First-principles data

PdCu2 [C2/m] (at 4 GPa) was studied in DFT (r2SCAN), where its frequency of the lowest Γ-point optical mode (negative values denote imaginary frequencies) equals 111.1 cm⁻¹.

Within DFT (PBEsol), InGa$_2$AlP$_4$ [R3m, no. 160] (remark: without LO-TO splitting) is found to have a highest optical phonon frequency at Γ of 445 cm⁻¹.